Simulation summary

Calcium substituting for tantalum in B-tantala (space group C2/c) was studied in DFT-HSE06 (remark: a charge may not be stable), where its emission bandwidth at room temperature for electron capture by a center of charge -2 equals 0.84 eV.

Within DD-RSH-CAM, hydrogen at an interstitial site in 2H-molybdenum diselenide (space group P6$_3$/mmc) (remark: not checked against measurements) is found to have a free-to-bound emission linewidth at room temperature (hole capture in charge state 0) of 0.35 eV.